Computed values

Formula; System; Method; Remark; Layer-projected DOS at the Fermi energy, cation layer 1 [per eV per cation]; Layer-projected DOS at the Fermi energy, cation layer 2 [per eV per cation]; Layer-projected DOS at the Fermi energy, cation layer 3 [per eV per cation]; Layer-projected DOS at the Fermi energy, cation layer 4 [per eV per cation]; Layer-projected DOS at the Fermi energy, cation layer 5 [per eV per cation]; Layer-projected DOS at the Fermi energy, cation layer 6 [per eV per cation]
short-circuited TiN(110)/wurtzite AlN(0001)/TiN(110) capacitor; monodomain film of 8 cation layers, rocksalt TiN electrodes strained to the film lattice, sharp interfaces, layer index increasing along P; r2SCAN+rVV10; "not checked against measurements; the electrode is strained by up to 6.0%"; 0.0044; 0.00045; 5.6e-05; 1e-05; 5.9e-05; 0.00044